Calculations on H<sub>3</sub>PO<sub>4</sub>-mediated Si–O bond scission in the SiO<sub>2</sub> model cluster Si(OH)<sub>3</sub>-OSi(OH)<sub>2</sub>F in water (3 further explicit waters, etchant at 1 mol/L, associative path) with r2SCAN-D4/SMD//B3LYP-D4 (remark: this method missed its lab check; in ωB97M-V/SMD it lies below a neighboring minimum, so is no barrier from that side) yield a relative Gibbs energy of TS2 (hydrogen transfer, 25 °C, separated reactants as zero) of 40.8 kJ/mol.
With r2SCAN ΔSCF on r2SCAN+rVV10 geometries, we obtain for an O atom (bonded to C; one of 4 alike) of intact adsorbed Mo(CO)6 on fluorinated monoclinic HfO<sub>2</sub>(001) surface with 7.6 bridging F atoms per nm² (coverage 0.95 per nm²) (remark: not checked against measurements; one of several forms of this termination; the surface is metastable, as it has a lower form) a core-level O 1s binding-energy shift relative to O bonded to C in gaseous hexacarbonylmolybdenum of 0.12 eV, an initial-state part of the O 1s shift (relative to O bonded to C in gaseous hexacarbonylmolybdenum) of 0.83 eV and a final-state (screening) part of the O 1s shift (relative to O bonded to C in gaseous hexacarbonylmolybdenum) of -0.71 eV.
Calculations on the V<sub>Al</sub>–Hf<sub>Al</sub> center in theta-alumina (charge -1, spin 1/2, on the Al site with 4 O at a mean 1.77 Å and the Al site with 6 O at a mean 1.93 Å, about Cs symmetry, nucleus: Al with 6 O at 1.80 to 2.08 Å, part of the defect, 6.32 Å from the atom with the most spin) with HSE06 (remark: the isotropic part lacks core polarization) yield a smallest-magnitude principal component of A(²⁷Al) of -0.10 MHz, a ²⁷Al principal hyperfine constant A<sub>ii</sub> (middle in magnitude) of 0.10 MHz and a ²⁷Al principal hyperfine constant A<sub>ii</sub> (largest in magnitude) of -0.12 MHz.
With BEEF-vdW on rev-vdW-DF2 geometries, we obtain for an ordered monolayer of the carboxylic acid C19H38O2 (R-COOH → RCOO* + ½ H2, R = octadecyl) on pristine (110) facet of Cu (remark: not checked against measurements; a thicker slab binds a little more weakly; a small difference, which magnifies errors) a differential reaction energy per molecule from 3.72 to 4.46 molecules/nm² (negative = favorable) of -1.9 eV and a differential reaction energy per molecule from 4.46 to 5.58 molecules/nm² (negative = favorable) of -0.3 eV.